Computed values

cubic tungsten (W) (Im-3m, cubic), atomic C_ads on the (110) face, unreconstructed, with the step along [1-11], on the vicinal (5 4 -1) surface with terraces 11.6 Å wide, one C per 8.2 Å of step, with C at the step, bonded to 1 W of the step's edge and 2 W of the terrace | r²SCAN+rVV10 on rescaled PBEsol geometries (remark: not checked against measurements) | ΔE vs. lowest-energy terrace site 0.30 eV
cubic copper (Cu) (Fm-3m, cubic), atomic Br_ads on the (100) face, unreconstructed, with the step along [011], on the vicinal (9 -1 1) surface with terraces 11.4 Å wide, one Br per 7.6 Å of step, with Br at the step, bonded to 2 Cu of the step's edge and 2 Cu of the terrace | r²SCAN+rVV10 on rescaled PBEsol geometries (remark: not checked against measurements) | ΔE vs. lowest-energy terrace site -0.03 eV
Al (Fm-3m), adsorbed atomic N on the (111) surface, unreconstructed, with the B step (close-packed, with a triangular microfacet), on the vicinal (332) surface with terraces 13.1 Å wide, one N per 8.5 Å of step, with N in the terrace's middle, in an hcp hollow, bonded to 3 Al of the terrace | r²SCAN+rVV10 on rescaled PBEsol geometries (remark: not checked against measurements) | ΔE vs. lowest-energy terrace site 0.13 eV
hexagonal ruthenium (Ru) (P6_3/mmc, hexagonal), atomic P_ads on the (0001) face, unreconstructed, with the A step (close-packed, with a square microfacet), on the vicinal (01-19) surface with terraces 10.5 Å wide on average, between A and B steps in turn, one P per 8.1 Å of step, with P at the step, bonded to 2 Ru of the step's foot, 2 Ru of the step's edge and 1 Ru of the terrace | RPBE on rescaled PBEsol geometries (remark: not checked against measurements) | ΔE vs. lowest-energy terrace site -0.66 eV
cubic titanium nitride (TiN) (Fm-3m, cubic), atomic N_ads on the (100) face, unreconstructed, with the step along [010], on the vicinal (501) surface with terraces 10.5 Å wide, one N per 8.4 Å of step, with N in the terrace's middle, bonded to 1 N of the terrace and 1 Ti of the terrace | r²SCAN+rVV10 on rescaled PBEsol geometries (remark: not checked against measurements) | ΔE vs. lowest-energy terrace site 0.09 eV